*HfNF2 → *HfNF + *F on the Hf/N-terminated HfN(100) facet; rev-vdW-DF2; breaking Hf-F bond distance at the TS 3.66 Å; imaginary frequency of the transition state (magnitude, rigid slab) 98 1/cm; net Bader charge of the adsorbate at the transition state -1.65 e; ΔZPE‡ (forward) -0.02 eV